Calculations on Al on Hf's site next to interstitial F in monoclinic HfO2 (P21/c) with HSE06 hybrid DFT (remark: Al_Hf–F_i(0) can rearrange into a lower defect; Al_Hf–F_i can rearrange into a lower defect; the host may rearrange around Al_Hf(+1); F_i(+1) can rearrange into a lower defect; F_i can rearrange into a lower defect) yield a binding energy (positive if they attract) (Fermi level at the host's own trapped hole's level) of 1.35 eV.